At the r²SCAN level, cubic SnPtScLi (F-43m) ((001)-plane biaxial strain: +1%) shows a ρ_calc of 8.818 g/cm^3, a mean distance to the closest neighbouring atom of 2.818 Å, a shortest Sc–X distance (X in the first shell) of 2.818 Å, a largest Sc–ligand distance in the first coordination shell of 2.818 Å and a perpendicular strain ε⊥ along the (001) normal of -1.054 %.

According to r2SCAN+D3(BJ), triclinic C4F12P2 (P-1) (at 1.5 gigapascals) (remark: doubtful) has an average volume per atom of 12.1 Å^3/atom.

According to r²SCAN, tetragonal AlIn2Zr (I4/mmm) (at the lattice parameters of ZrIn2Ga) has an intrinsic resistivity at 300 K of 10.9 μΩ·cm.

According to PBEsol+D3(BJ), orthorhombic Ag2GeS2Te (Cmc21) (sheared by +1.5% between the [010] and [001] axes) has a calculated bandgap of 0.39 eV.

At the PET-OMAD-S (machine-learned potential) level, Cd4SeTe3 (Pm) (-0.5% biaxial strain in the (001) plane) shows a lowest optical phonon frequency at Γ (imaginary shown as negative) of 25.33 cm-1.

According to WC, Co3N (P6322) (+1.5% uniaxial strain along [0001]) has an average DOS within approximately ±0.2 eV of the Fermi level of 1.236 states/eV per atom, an electron spin polarization in an energy window around EF of -47.19 % and a highest spin magnetic moment among all atomic sites of 0.909 μB.

According to mTASK, AgZn2AlTe4 (I-42m) has a calculated bandgap of 2.42 eV.

According to PBEsol, orthorhombic Mg2BaSeS2 (Immm) (-3% uniaxial strain parallel to [001]) has an average volume per atom of 23.2 Å^3/atom.